Calculated properties

Task: estimate the DFT (LDA) result for CoAuCuIn (space group F-43m).
Answer: electronic density of states near the Fermi level (within about 0.4 eV) 0.759 states/eV per atom